{"compound": "Hf3TiSe8", "space_group": "R-3m", "system": "two-dimensional crystal, 2 layers", "method": "rev-vdW-DF2", "ionization energy [eV]": 5.51}